DFT results

HSEsol+SOC gives a (001) film of Ca4LaSe5 (about 15 Å thick ({100} on the underlying cubic axes), with Sr for the outermost Ca) a WF of 2.09 eV. PBEsol predicts that a (010)-oriented surface of Ge1 Si2 Ti2 V1 in Cmmm (12.8 Å slab) has a computed VBM–CBM gap of 0.00 eV. LDA predicts that bismuth-site germanium (site 2 of 2) in Bi4 Cu1 Te7 in P-3m1 (site fraction 1/12) has a substitutional energy of 0.46 eV. r2SCAN predicts that Al substituting for Sc in wolframite-type ScTaO4 in P2/c (1 in 4) has a substitutional energy of 2.14 eV.